DFT results

* scission of surface-bound RhH(PF₃)₃ into surface-bound RhH(PF₃)₂ and PF₃ on the Al/Rh termination of RhAl(110): rev-vdW-DF2 Rh-P separation at the saddle point for the dissociating bond 2.79 Å, magnitude of the TS imaginary frequency with the slab atoms held fixed 106 cm⁻¹, Q_ads^TS (Bader, net) -0.84 e, ZPE difference between transition state and initial state 0.00 eV
* the reaction RhH(PF3)4* → RhH(PF3)3* + PF3* on Si-terminated MnP-type RhSi(011) (axes b < a < c): rev-vdW-DF2 Rh-P separation at the saddle point for the dissociating bond 2.61 Å, magnitude of the TS imaginary frequency with the slab atoms held fixed 88 cm⁻¹, Q_ads^TS (Bader, net) 0.03 e, ZPE difference between transition state and initial state 0.02 eV